{"formula": "tetragonal PtPd2NiSi4", "sg": "P4mm, tetragonal", "xc": "MACE-MPA-0 (machine-learned potential)", "elastic constant C44 [GPa]": 69.34, "Poisson's ratio (Hill average)": 0.337, "longitudinal speed of sound in a polycrystal [km/s]": 5.336, "transverse speed of sound in a polycrystal [km/s]": 2.648, "elastic Debye temperature [K]": 370.0}
{"formula": "trigonal Hf5S6Se4", "sg": "P-3m1, trigonal", "case": "P-3m1 order with 10% unlike pairs", "xc": "PET-MAD-S 1.6+D3(BJ) (machine-learned potential)", "volume [Å³/atom]": 23.4}
{"formula": "rutile GeO2", "sg": "P4_2/mnm, tetragonal", "case": "at 9 GPa", "xc": "GW (G0W0 from PBE)", "calculated smallest direct gap [eV]": 4.238, "lab value": "GeO2 (rutile, P42/mnm) at ambient pressure: band gap 4.68 eV"}
{"formula": "CaBaHf2O6", "sg": "P4/mmm", "xc": "SevenNet-l3i5+D3(BJ) (machine-learned potential)", "elastic constant C44 [GPa]": 65.01, "Poisson's ratio (Hill average)": 0.271, "longitudinal speed of sound in a polycrystal [km/s]": 6.221, "transverse speed of sound in a polycrystal [km/s]": 3.488, "elastic Debye temperature [K]": 478.4}
{"formula": "hexagonal BaHfNi4Al6", "sg": "P6/mmm, hexagonal", "xc": "PBEsol", "volume [Å³/atom]": 15.9}
{"formula": "cubic VNi4ZnO8", "sg": "F-43m, cubic", "xc": "r2SCAN", "largest spin moment on one atom [μB]": 1.470}
{"formula": "orthorhombic GeSiO4", "sg": "Cmmm, orthorhombic", "case": "at 6 GPa", "xc": "r2SCAN", "volume [Å³/atom]": 8.4}
{"formula": "C", "case": "two-dimensional (2D) nanosheet, +3% uniaxial strain along a shortest lattice vector", "xc": "GFN1-xTB (tight binding)", "remark": "without LO-TO splitting", "top optical phonon [cm-1]": 1453}
{"formula": "cubic SrCaHfTiO6", "sg": "F-43m, cubic", "case": "on the lattice of SrCaHfZrO6", "xc": "PBEsol", "remark": "doubtful", "hole mass (harmonic mean over directions) [m_e]": 1.258}
{"formula": "L10 PdMn", "sg": "P4/mmm", "xc": "rSCAN", "remark": "not the ground state", "net moment [μB/atom]": 2.28}
{"formula": "TaNb5N6", "sg": "P-62m", "case": "-0.8% biaxial strain in the (0001) plane", "xc": "revPBE", "density of states within about 0.4 eV of the Fermi level [states/eV per atom]": 0.196, "energy relative to the unstrained cell [meV/atom]": 2.917, "mean in-plane stress, positive in tension [GPa]": -5.747}
{"formula": "W2IrPt", "sg": "Pmm2", "case": "-2.25% biaxial strain in the (100) plane, other dimensions held", "xc": "optB88-vdW", "density of states within about 0.2 eV of the Fermi level [states/eV per atom]": 0.500, "mean Fermi velocity [10⁵ m/s]": 5.266, "energy relative to the unstrained cell [meV/atom]": 40.87, "mean in-plane stress, positive in tension [GPa]": -20.03}
{"formula": "LuNi4P2", "sg": "P42/mnm", "xc": "SCAN", "remark": "doubtful: it includes the strain energy of another functional's geometry", "energy of formation [eV/atom]": -0.86}
{"formula": "delta-AuSn", "xc": "PBEsol", "remark": "without LO-TO splitting", "top optical phonon [cm-1]": 162}
{"formula": "cubic Rb2MnF6", "case": "-1.6% biaxial strain in the (111) plane", "xc": "AM05", "calculated band gap [eV]": 2.40}
{"formula": "trigonal CdZnS2", "sg": "P3m1, trigonal", "case": "+0.75% uniaxial strain along [1-100]", "xc": "WC", "mean electron mass [m_e]": 0.13}
{"formula": "C15 CaPt2", "sg": "Fd-3m", "xc": "r2SCAN", "density of states within about 0.2 eV of the Fermi level [states/eV per atom]": 0.652}
{"formula": "half-Heusler ScNiBi", "case": "-2.4% biaxial strain in the (001) plane", "xc": "PBE", "remark": "without LO-TO splitting", "top optical phonon [cm-1]": 234}
{"formula": "cubic La4Al3FeO12", "sg": "Im-3m, cubic", "case": "+1.2% biaxial strain in the (001) plane", "xc": "PBEsol", "largest spin moment on one atom [μB]": 3.912}
{"formula": "orthorhombic Li4ZrS3O", "sg": "Cmc2_1, orthorhombic", "xc": "SevenNet-l3i5 (machine-learned potential)", "remark": "without LO-TO splitting", "top optical phonon [cm-1]": 651}
{"formula": "tetragonal YAl2GaN4", "sg": "I4/mmm, tetragonal", "xc": "PBEsol", "remark": "doubtful: it includes the strain energy of another functional's geometry", "energy of formation [eV/atom]": -0.90}
{"formula": "orthorhombic Pt3Ni2Ge2Si3", "sg": "Cmmm, orthorhombic", "case": "at 8 GPa", "xc": "PBE+D3(BJ)", "density of states within about 0.2 eV of the Fermi level [states/eV per atom]": 0.414}
{"formula": "tetragonal TiRu2Al", "sg": "P4/mmm, tetragonal", "xc": "PBE", "volume [Å³/atom]": 14.2}
{"formula": "LaScAl2O6", "sg": "Imm2", "xc": "LDA", "hole mass (harmonic mean over directions) [m_e]": 1.078}